First-principles data

## reaction Ru(dmpd)2* → Ru(CH3C(CH)CHC(CH2)CH3)(dmpd)* + H* on Ru(0001) precovered with 1.3 dmpd per nm², 1.59 nm² cell, dmpd: 2,4-dimethylpentadienyl
r2SCAN+rVV10//rev-vdW-DF2 results
remark: the same calculation in rev-vdW-DF2 missed its lab check on clean surfaces' barriers; any barrier to entering the layer is left out
apparent activation barrier, referenced to the gas-phase reactant: -1.05 eV

## reaction Si3H8* → SiH3SiH2* + SiH3* on Si-terminated PtSi(011) (axes b < a < c) precovered with 6.3 Cl per nm², 1.58 nm² of surface per periodic cell
RPBE//rev-vdW-DF2 results
apparent activation barrier, referenced to the gas-phase reactant: 3.15 eV

## reaction C6H6* → cyclo[CCHCHCHCHCH]* + H* on Si-terminated tetragonal WSi2(112) precovered with 14.5 Si per nm², 1.24 nm² of surface per periodic cell
rev-vdW-DF2 results
remark: this method missed its lab check on clean surfaces' barriers; the search may have missed a lower arrangement of the layer
apparent activation barrier, referenced to the gas-phase reactant: 0.12 eV
difference in gas-referenced transition-state energy between the covered and clean surfaces (covered − clean): -0.25 eV

## reaction Ni(tmeda)Cl2* → Ni(tmeda)Cl* + Cl* on Al/Ni-terminated NiAl(110) precovered with 3.0 CH3CH(CH2)CH3 per nm², 1.64 nm² cell, tmeda: tetramethylethylenediamine
rev-vdW-DF2 results
remark: this method missed its lab check on clean surfaces' barriers; the barrier may be far too high, as the path may not begin at the reactant's lowest pose; any barrier to entering the layer is left out
apparent activation barrier, referenced to the gas-phase reactant: -0.80 eV

## reaction Co(iPr-amd)2* → Co(CH3CH(CH3)NC(CH3)NC(CH3)CH3)(iPr-amd)* + H* on Co/Si-terminated CoSi(100) precovered with 5.1 Cl per nm², 1.56 nm² cell, iPr-amd: N,N'-diisopropylacetamidinate
optB88-vdW//rev-vdW-DF2 results
remark: the same calculation in rev-vdW-DF2 missed its lab check on clean surfaces' barriers; any barrier to entering the layer is left out
apparent activation barrier, referenced to the gas-phase reactant: -1.15 eV

## the reaction SiH3N(CH3)2* → N(CH3)2* + SiH3* on Si-terminated Mo3Si(110) precovered with 3.7 N(CH3)2 per nm², 1.35 nm² cell
r2SCAN+rVV10//rev-vdW-DF2 results
remark: the same calculation in rev-vdW-DF2 missed its lab check on clean surfaces' barriers; the layer rearranges into a higher form than its reference, and a lower one may exist; the search may have missed a lower arrangement of the layer; any barrier to entering the layer is left out
apparent activation barrier, referenced to the gas-phase reactant: -0.23 eV

## reaction AlH3(N(CH3)3)* → AlH2(N(CH3)3)* + H* on Al/Ir-terminated IrAl(110) precovered with 3.9 Al per nm², 1.02 nm² of surface per periodic cell
rev-vdW-DF2 results
remark: this method missed its lab check on clean surfaces' barriers; the barrier may be far too high, as the path may not begin at the reactant's lowest pose; the saddle has no imaginary mode on a rigid slab; an earlier saddle may be higher
apparent activation barrier, referenced to the gas-phase reactant: -1.66 eV
difference in gas-referenced transition-state energy between the covered and clean surfaces (covered − clean): 1.84 eV

## the reaction TaBr5* → TaBr4* + Br* on Si-terminated TaSi2(10-12) precovered with 7.9 Cl per nm², 1.53 nm² cell
r2SCAN+rVV10//rev-vdW-DF2 results
remark: the same calculation in rev-vdW-DF2 missed its lab check on clean surfaces' barriers; the surface itself rearranges; counts from the reactant's rearranged layer; the top may be too high, as its layer is in a higher form than the reactant's; may include a further rebuilding of the surface
apparent activation barrier, referenced to the gas-phase reactant: 0.75 eV

## reaction Al(N(CH3)2)3* → Al(N(CH3)2)2* + N(CH3)2* on Al/Sc-terminated Al3Sc(111) precovered with 3.4 N(CH3)2 per nm², 2.03 nm² of surface per periodic cell
r2SCAN+rVV10//rev-vdW-DF2 results
remark: the same calculation in rev-vdW-DF2 missed its lab check on clean surfaces' barriers; the layer rearranges into a higher form than its reference, and a lower one may exist; any barrier to entering the layer is left out
apparent activation barrier, referenced to the gas-phase reactant: -0.02 eV

## Br loss from MoO$_{2}$Br$_{2}$* to give MoO$_{2}$Br* and Br* on the Si-terminated (112) facet of tetragonal-phase MoSi$_{2}$ already carrying 7.3 H adatoms per nm², 1.24 nm² of surface per periodic cell
rev-vdW-DF2 results
remark: this method missed its lab check on clean surfaces' barriers; the saddle has no imaginary mode on a rigid slab; the surface itself rearranges; the layer rearranges into a higher form than its reference, and a lower one may exist
apparent activation barrier, referenced to the gas-phase reactant: -2.06 eV
difference in gas-referenced transition-state energy between the covered and clean surfaces (covered − clean): 0.87 eV

## the reaction CH3CH2I* → C2H5* + I* on Mo(110) precovered with 5.3 Br per nm², 1.12 nm² cell
rev-vdW-DF2 results
remark: this method missed its lab check on clean surfaces' barriers; the layer rearranges into a higher form than its reference, and a lower one may exist; any barrier to entering the layer is left out
apparent activation barrier, referenced to the gas-phase reactant: -0.45 eV

## the reaction SiH2Cl2* → SiH2Cl* + Cl* on Si-terminated NiSi2(111) precovered with 7.8 CO per nm², 1.15 nm² cell
r2SCAN+rVV10//rev-vdW-DF2 results
remark: the same calculation in rev-vdW-DF2 missed its lab check on clean surfaces' barriers; the layer has a lower arrangement that the search missed; counts from the reactant's rearranged layer; the top may be too high, as its layer is in a higher form than the reactant's; the layer is metastable
apparent activation barrier, referenced to the gas-phase reactant: 0.13 eV
difference in gas-referenced transition-state energy between the covered and clean surfaces (covered − clean): -0.18 eV

## reaction Ru(acac)2(CO)2* → Ru(acac)2(CO)* + CO* on Al-terminated RuAl(100) precovered with 2.5 CH3 per nm², 1.61 nm² cell, acac: acetylacetonate
RPBE//rev-vdW-DF2 results
remark: any barrier to entering the layer is left out
apparent activation barrier, referenced to the gas-phase reactant: -0.62 eV

## the reaction (CH3)3CNH2* → CH3C(CH2)(CH3)NH2* + H* on Rh(111) precovered with 3.0 CH2CHCH2 per nm², 1.01 nm² cell
rev-vdW-DF2 results
remark: this method missed its lab check on clean surfaces' barriers; any barrier to entering the layer is left out
apparent activation barrier, referenced to the gas-phase reactant: 0.13 eV

## SiH$_{3}$N(CH$_{3}$)$_{2}$* → N(CH$_{3}$)$_{2}$* + SiH$_{3}$* step on Si-terminated NbSi$_{2}$(10$\bar{1}$2) already holding 7.8 CH$_{3}$* per nm², 1.53 nm² of surface per periodic cell
r2SCAN+rVV10//rev-vdW-DF2 results
remark: the same calculation in rev-vdW-DF2 missed its lab check on clean surfaces' barriers; the saddle has no imaginary mode on a rigid slab; the surface itself rearranges; the layer rearranges into a higher form than its reference, and a lower one may exist; may include a further rebuilding of the surface
apparent activation barrier, referenced to the gas-phase reactant: 1.14 eV

## reaction SiH3N(CH3)2* → SiH2N(CH3)2* + H* on Si-terminated IrSi(011) (axes b < a < c) precovered with 3.8 N(CH3)2 per nm², 1.57 nm² of surface per periodic cell
optB88-vdW//rev-vdW-DF2 results
remark: the same calculation in rev-vdW-DF2 missed its lab check on clean surfaces' barriers; the layer rearranges into a higher form than its reference, and a lower one may exist; any barrier to entering the layer is left out
apparent activation barrier, referenced to the gas-phase reactant: -0.31 eV

## the reaction SiBr2Cl2* → SiBr2Cl* + Cl* on Sc/Si-terminated ScSi(010) (axes c < a < b)
RPBE//rev-vdW-DF2 results
remark: it probably has a faster way to split; only an estimate, as no saddle converged; a reactant or product has no intact minimum
apparent activation barrier, referenced to the gas-phase reactant: -0.08 eV

## decomposition of adsorbed Ir(Me-amd)(CO)$_{2}$ into Ir(CH$_{3}$NC(CH$_{3}$)NCH$_{2}$)(CO)$_{2}$* plus H* on iridium ((111) facet) preloaded with 11.2 Al per square nanometre, 1.61 nm² cell, Me-amd: N,N'-dimethylacetamidinate
rev-vdW-DF2 results
remark: this method missed its lab check on clean surfaces' barriers; the barrier may be far too high, as the path may not begin at the reactant's lowest pose; the search may have missed a lower arrangement of the layer; only an estimate, as no saddle converged
apparent activation barrier, referenced to the gas-phase reactant: -2.63 eV

## reaction Al(CH3CH(CH2)CH3)3* → Al(CH3CH(CH2)CH3)2* + CH3CH(CH2)CH3* on Al-terminated θ-CuAl2(001) precovered with 1.6 acac per nm², 1.83 nm² cell, acac: acetylacetonate
optB88-vdW//rev-vdW-DF2 results
remark: the same calculation in rev-vdW-DF2 missed its lab check on clean surfaces' barriers; any barrier to entering the layer is left out; only an estimate, as no saddle converged
apparent activation barrier, referenced to the gas-phase reactant: -0.86 eV

## SiCl$_{4}$* → SiCl$_{3}$* + Cl* over RuSi(110) in the CsCl structure type, Ru/Si-terminated, carrying 3.1 PF$_{3}$/nm², 0.97 nm² of surface per periodic cell
RPBE//rev-vdW-DF2 results
remark: DFT didn't follow the whole path
apparent activation barrier, referenced to the gas-phase reactant: 2.38 eV

## reaction Ti(N(CH3)2)2Cl2* → Ti(N(CH3)2)2Cl* + Cl* on Al-terminated γ-TiAl(110) precovered with 7.3 Cl per nm², 1.37 nm² of surface per periodic cell
r2SCAN+rVV10//rev-vdW-DF2 results
remark: the same calculation in rev-vdW-DF2 missed its lab check on clean surfaces' barriers; the layer has a lower arrangement that the search missed; the saddle has no imaginary mode on a rigid slab; the surface itself rearranges; counts from the reactant's rearranged layer; the top may be too high, as its layer is in a higher form than the reactant's; the search may have missed a lower arrangement of the layer; may include a further rebuilding of the surface; the layer is metastable; any barrier to entering the layer is left out; the slab's lower magnetic state isn't used
apparent activation barrier, referenced to the gas-phase reactant: -0.51 eV

## the reaction AlH3(N(CH3)3)* → AlH3* + N(CH3)3* on Al/Rh-terminated RhAl(110) precovered with 5.9 Cl per nm², 1.01 nm² cell
r2SCAN+rVV10//rev-vdW-DF2 results
remark: the same calculation in rev-vdW-DF2 missed its lab check on clean surfaces' barriers; the barrier may be too high, as the path starts above the reactants' lowest state; only an estimate, as no saddle converged
apparent activation barrier, referenced to the gas-phase reactant: -1.97 eV
difference in gas-referenced transition-state energy between the covered and clean surfaces (covered − clean): 0.66 eV

## dissociation of adsorbed AlI$_{3}$ into adsorbed AlI$_{2}$ and adsorbed I on the Al-terminated (110) surface of Al$_{3}$Ti precovered with 6.4 I per nm², 1.4 nm² of surface per periodic cell
rev-vdW-DF2 results
remark: this method missed its lab check on clean surfaces' barriers; the layer has a lower arrangement that the search missed; the surface itself rearranges; the layer rearranges into a higher form than its reference, and a lower one may exist; only an estimate, as no saddle converged
apparent activation barrier, referenced to the gas-phase reactant: 1.31 eV
difference in gas-referenced transition-state energy between the covered and clean surfaces (covered − clean): 3.73 eV

## reaction Co(EtCp)2* → Co(EtCp)* + (EtCp)* on Si-terminated CoSi2(111) precovered with 6.1 Co per nm², 1.49 nm² of surface per periodic cell
r2SCAN+rVV10//rev-vdW-DF2 results
remark: the same calculation in rev-vdW-DF2 missed its lab check on clean surfaces' barriers; the path may rise further; only an estimate, as no saddle converged
apparent activation barrier, referenced to the gas-phase reactant: -0.80 eV